DFT results

We ran MACE-MPA-0 (machine-learned potential) on CuAgCdGeS2Te2 [P1] and found that its cell volume per atom is 26 Å³ per atom.
We ran HSE06 on Sr4Te3 [R-3m] and found that its cell volume per atom is 41 Å³ per atom.
We ran BEEF-vdW on Sc3Bi2Te [C2/m] and found that its cell volume per atom is 27 Å³ per atom.
When Sc2ZrInN [P4/mmm] is calculated with HSE06, the cell volume per atom is 18 Å³ per atom.
We ran r2SCAN on ordered Zn0.4Hg0.6S0.2Te0.8 [Cm] and found that its cell volume per atom is 30 Å³ per atom.
When NbCu2Zn3 [P4/mmm] is calculated with r2SCAN+rVV10, the cell volume per atom is 13 Å³ per atom.
We ran PBEsol on BaSrMgB2S6 [Cm] ((100)-plane biaxial strain: -1%) and found that its cell volume per atom is 21 Å³ per atom.
We ran LDA on Li2ThGeSe4 [P2/m] and found that its cell volume per atom is 22 Å³ per atom.
When In2AlGa3As4Sb2 [Cm] is calculated with MACE-MPA-0 (machine-learned potential), the cell volume per atom is 28 Å³ per atom.
When LiIn2AsS2 [I-4m2] is calculated with PET-OMat-S (machine-learned potential), the cell volume per atom is 25 Å³ per atom.
When NiAuTe [F-43m] is calculated with MACE-MPA-0 (machine-learned potential), the cell volume per atom is 19 Å³ per atom.
When ordered Hf0.5Zr0.5ScGa2Sb2 [I4mm] is calculated with r2SCAN-L, the cell volume per atom is 22 Å³ per atom.